Calculated properties

DFT (PBEsol) gives monoclinic ordered Ga0.5Al0.5P0.25Sb0.5As0.25 [C2, no. 5] (remark: doubtful) a ⟨ε_∞⟩ of 12.91 and an orientationally averaged refractive index in the long-wavelength limit of 3.593.

hybrid DFT (HSE06) predicts that tetragonal At3Ga2 [I41/amd, no. 141] (+1.5% biaxial strain in the (110) plane) has a computed band-gap energy of 0.00 eV.

DFT (PBEsol) predicts that tetragonal GaI5Rb4 [I4, no. 79] (remark: without LO-TO splitting) has a top zone-centre optical mode of 94 1/cm.

BEEF-vdW predicts that PdRh3Co6 [Amm2] (remark: doubtful: it includes the strain energy of another functional's geometry) has a mixing energy relative to Rh2Co3 and Pd2Co3 in the I4/mmm structure of 19.63 meV per atom.

DFT (LDA) gives monoclinic Al4As2GaN3 [C2, no. 5] (remark: doubtful: it includes the strain energy of another functional's geometry) an E_form of -0.88 eV/atom.

PET-OMat-S+D3(BJ) (machine-learned potential) predicts that orthorhombic MgO4SnZn [Imma, no. 74] has a volume of 11.7 Å^3/atom.

PET-OMAD-S (machine-learned potential) gives monoclinic ordered GeS0.6Se0.4 [C2/m, no. 12] a frequency of the lowest Γ-point optical mode (negative values denote imaginary frequencies) of -88.01 1/cm.

AM05 gives monoclinic ordered InSb0.5P0.5 [Cm, no. 8] (remark: doubtful: it includes the strain energy of another functional's geometry) an E_form of -0.10 eV/atom.

MS-PBEl predicts that orthorhombic ordered Hf0.25Ti0.75N [Pmmm, no. 47] has a DOS within ~0.2 eV of E_F of 0.377 states/eV per atom.

DFT (PBEsol) gives monoclinic ordered Sc0.4In0.2Al0.4N [C2/m, no. 12] (+2% biaxial strain in the (001) plane, other dimensions held) an ε_s of 80.9.

hybrid DFT (HSE06) predicts that tetragonal CoPtSi4 [P4/mmm, no. 123] has a volume of 14.0 Å^3/atom.

Stillinger-Weber (force field) gives ZnCd3Se4 [Amm2] a highest Gamma-point phonon wavenumber of the calculated cell of 338.4 1/cm and a mixing energy relative to CdSe and ZnSe in the P42/mnm structure of 11.38 meV per atom.

DD-RSH-CAM predicts that LiAuC2 [P-6m2] has a computed band-gap energy of 2.72 eV.

hybrid DFT (HSE06) predicts that MgScNO [P4/mmm] (-2.4% uniaxial strain along [001]) has a computed band-gap energy of 2.00 eV.

MACE-MPA-0 (machine-learned potential) predicts that tetragonal Ca3O7Sc2 [I4/mmm, no. 139] has a frequency of the lowest Γ-point optical mode (negative values denote imaginary frequencies) of -156.7 1/cm.

r2SCAN+D3(BJ)+SOC gives orthorhombic FSSc [Pnma, no. 62] a volume of 16.0 Å^3/atom.

hybrid DFT (HSE06) predicts that PtPd2Al [P4/mmm] has a volume of 14.5 Å^3/atom.

DFT (PBEsol) predicts that monoclinic BrCl2Cs3I3K3 [Cm, no. 8] (remark: doubtful) has a harmonic mean of the directional hole effective masses of 1.463 m₀.

PET-OMAD-S (machine-learned potential) gives rhombohedral Hg4Se2Te5Zn3 [R3m, no. 160] (remark: without LO-TO splitting) a top zone-centre optical mode of 212 1/cm.

DFT (PBEsol) gives rock-salt scandium antimonide [Fm-3m, no. 225] a bulk elastic modulus of 72 GPa. Experiment gives ScSb (Fm-3m) a bulk modulus of 58 GPa.

hybrid DFT (HSE06) gives rhombohedral ordered SnGe1.5Si0.5N4 [R3m, no. 160] (-1.5% uniaxial strain along [0001]) a computed band-gap energy of 2.93 eV.

hybrid DFT (HSE06) gives cubic AgZnZr6 [Pm-3, no. 200] a computed band-gap energy of 0.00 eV.

PET-OMat-S (machine-learned potential) predicts that Mn3Si4 [I4/mmm] has a G_Hill of 93.86 GPa, a Young's modulus E in the Hill approximation of 246.8 GPa, a single-crystal elastic constant C11 of 363.6 GPa, a single-crystal elastic constant C12 of 175.8 GPa, a single-crystal elastic constant C13 of 128.9 GPa and a single-crystal elastic constant C33 of 406.2 GPa.

PET-OMAD-S (machine-learned potential) predicts that trigonal C4Si2Ta3Ti3 [P3m1, no. 156] has a frequency of the lowest Γ-point optical mode (negative values denote imaginary frequencies) of 63.39 1/cm.